Crystal; Symmetry; Functional; Remark; top zone-centre optical mode [cm⁻¹]
NaTlNiF6; P-31c; r2SCAN+U; without LO-TO splitting; 441